DFT results

compound  space group  system  method  remark  result
orthorhombic In2CuMnS4  Fmm2, no. 42  -  PBEsol+DMFT  -  largest local d moment surviving at long times in the paramagnet 3.959 Bohr magnetons; max. d-shell μ_inst 4.028 Bohr magnetons
orthorhombic MnGaAl3  Imma, no. 74  +1.5% biaxial strain parallel to (001)  PBEsol+DMFT  -  largest local d moment surviving at long times in the paramagnet 0.590 Bohr magnetons; max. d-shell μ_inst 2.001 Bohr magnetons; QP mass enhancement 1.517
tetragonal Cu2CoAl4  P4/mmm, no. 123  -  PBEsol+DMFT  -  largest local d moment surviving at long times in the paramagnet 0.270 Bohr magnetons; max. d-shell μ_inst 1.335 Bohr magnetons; QP mass enhancement 1.314
tetragonal Mn3CoSn4  P4/mmm, no. 123  -  PBEsol+DMFT  -  largest local d moment surviving at long times in the paramagnet 3.603 Bohr magnetons; max. d-shell μ_inst 3.725 Bohr magnetons
tetragonal Fe2Al3  I4/mmm, no. 139  -  PBEsol+DMFT  -  largest local d moment surviving at long times in the paramagnet 0.304 Bohr magnetons; max. d-shell μ_inst 1.626 Bohr magnetons; QP mass enhancement 1.444
orthorhombic TaRu  Cmcm, no. 63  -  PBEsol+DMFT  -  largest local d moment surviving at long times in the paramagnet 0.000 Bohr magnetons; max. d-shell μ_inst 1.488 Bohr magnetons; QP mass enhancement 1.055
orthorhombic AgFe2SbTe4  Aem2, no. 39  (001)-plane biaxial strain: +2.4%, cell clamped out of plane  PBEsol+DMFT  -  largest local d moment surviving at long times in the paramagnet 2.689 Bohr magnetons; max. d-shell μ_inst 2.828 Bohr magnetons
rhombohedral RuInF6  R-3m, no. 166  -  PBEsol+DMFT  not the ground state  largest local d moment surviving at long times in the paramagnet 2.710 Bohr magnetons; max. d-shell μ_inst 2.900 Bohr magnetons
orthorhombic SrCuSe2  Cmcm, no. 63  -  PBEsol+DMFT  -  largest local d moment surviving at long times in the paramagnet 0.011 Bohr magnetons; max. d-shell μ_inst 0.424 Bohr magnetons; QP mass enhancement 1.005
Fe2NiPtGe8  Immm  -  PBEsol+DMFT  -  largest local d moment surviving at long times in the paramagnet 0.585 Bohr magnetons; max. d-shell μ_inst 1.713 Bohr magnetons; QP mass enhancement 1.674
trigonal Rb2LiMnH6  P-3m1, no. 164  -  PBEsol+DMFT  -  largest local d moment surviving at long times in the paramagnet 2.233 Bohr magnetons; max. d-shell μ_inst 2.510 Bohr magnetons
monoclinic La2CoAg  P2_1/m, no. 11  -0.75% uniaxial strain parallel to [010]  PBEsol+DMFT  -  largest local d moment surviving at long times in the paramagnet 0.096 Bohr magnetons; max. d-shell μ_inst 1.446 Bohr magnetons; QP mass enhancement 1.129
trigonal NbSn2S5Se  P3m1, no. 156  -  PBEsol+DMFT  -  largest local d moment surviving at long times in the paramagnet 0.239 Bohr magnetons; max. d-shell μ_inst 1.700 Bohr magnetons; QP mass enhancement 1.177
trigonal V2MoO6  P-31m, no. 162  in the unit cell of Ta2MoO6  PBEsol+DMFT  -  largest local d moment surviving at long times in the paramagnet 1.895 Bohr magnetons; max. d-shell μ_inst 2.169 Bohr magnetons
tetragonal Fe4Al  I4/m, no. 87  -  PBEsol+DMFT  -  largest local d moment surviving at long times in the paramagnet 1.285 Bohr magnetons; max. d-shell μ_inst 2.127 Bohr magnetons; QP mass enhancement 3.099
tetragonal VS2  P4_2/mnm, no. 136  +1.12% [001]/[110] shear strain  PBEsol+DMFT  -  largest local d moment surviving at long times in the paramagnet 0.456 Bohr magnetons; max. d-shell μ_inst 1.855 Bohr magnetons; QP mass enhancement 1.411
monoclinic Ti2Co7  C2/m, no. 12  -  PBEsol+DMFT  -  largest local d moment surviving at long times in the paramagnet 0.595 Bohr magnetons; max. d-shell μ_inst 1.616 Bohr magnetons; QP mass enhancement 1.850
tetragonal CaMnRhP2  I-4m2, no. 119  -  PBEsol+DMFT  -  largest local d moment surviving at long times in the paramagnet 0.454 Bohr magnetons; max. d-shell μ_inst 1.971 Bohr magnetons; QP mass enhancement 1.371
HfCoGe  Pnma  +2.4% biaxial strain in the (001) plane  PBEsol+DMFT  -  largest local d moment surviving at long times in the paramagnet 0.243 Bohr magnetons; max. d-shell μ_inst 1.425 Bohr magnetons; QP mass enhancement 1.322
tetragonal MnIr4Ge6  I-42m, no. 121  -  PBEsol+DMFT  not the ground state  largest local d moment surviving at long times in the paramagnet 4.187 Bohr magnetons; max. d-shell μ_inst 4.251 Bohr magnetons
tetragonal Na3MoO4  I-42m, no. 121  -  PBEsol+DMFT  -  largest local d moment surviving at long times in the paramagnet 0.799 Bohr magnetons; max. d-shell μ_inst 1.633 Bohr magnetons
Pt3NiSe8  R-3m  -  PBEsol+DMFT  -  largest local d moment surviving at long times in the paramagnet 0.104 Bohr magnetons; max. d-shell μ_inst 1.101 Bohr magnetons; QP mass enhancement 1.076
monoclinic TaTiW4  C2/m, no. 12  -1.6% uniaxial strain parallel to [010]  PBEsol+DMFT  -  largest local d moment surviving at long times in the paramagnet 0.091 Bohr magnetons; max. d-shell μ_inst 1.586 Bohr magnetons; QP mass enhancement 1.029
tetragonal LiCo2SbSe4  I-42m, no. 121  -1.5% biaxial strain parallel to (001)  PBEsol+DMFT  -  largest local d moment surviving at long times in the paramagnet 1.188 Bohr magnetons; max. d-shell μ_inst 1.756 Bohr magnetons; QP mass enhancement 2.826
tetragonal RuTiTaO6  P4_2nm, no. 102  -1.5% biaxial strain parallel to (001)  PBEsol+DMFT  -  largest local d moment surviving at long times in the paramagnet 0.910 Bohr magnetons; max. d-shell μ_inst 1.404 Bohr magnetons
monoclinic Co3CuAl4  P2/m, no. 10  +1.2% uniaxial strain parallel to [001]  PBEsol+DMFT  -  largest local d moment surviving at long times in the paramagnet 0.212 Bohr magnetons; max. d-shell μ_inst 1.356 Bohr magnetons; QP mass enhancement 1.391
monoclinic Ta4VFe  C2/m, no. 12  -  PBEsol+DMFT  -  largest local d moment surviving at long times in the paramagnet 0.333 Bohr magnetons; max. d-shell μ_inst 1.831 Bohr magnetons; QP mass enhancement 1.218
tetragonal NbPSe  P4/nmm, no. 129  in the unit cell of UPSe  PBEsol+DMFT  -  largest local d moment surviving at long times in the paramagnet 0.196 Bohr magnetons; max. d-shell μ_inst 1.727 Bohr magnetons; QP mass enhancement 1.138
Ni2Ag2In5Bi  P3m1  -  PBEsol+DMFT  -  largest local d moment surviving at long times in the paramagnet 0.078 Bohr magnetons; max. d-shell μ_inst 0.961 Bohr magnetons; QP mass enhancement 1.139
hexagonal CaCo5  P6/mmm, no. 191  +1.2% [11-20]/[1-100] shear strain  PBEsol+DMFT  -  largest local d moment surviving at long times in the paramagnet 0.933 Bohr magnetons; max. d-shell μ_inst 1.597 Bohr magnetons; QP mass enhancement 2.657
tetragonal Mg3NbAu4  P4/mmm, no. 123  (001)-plane biaxial strain: +2%, cell clamped out of plane  PBEsol+DMFT  -  largest local d moment surviving at long times in the paramagnet 0.249 Bohr magnetons; max. d-shell μ_inst 1.823 Bohr magnetons; QP mass enhancement 1.105
trigonal Fe2Pb  P-3m1, no. 164  -  PBEsol+DMFT  -  largest local d moment surviving at long times in the paramagnet 2.500 Bohr magnetons; max. d-shell μ_inst 2.694 Bohr magnetons; QP mass enhancement 3.744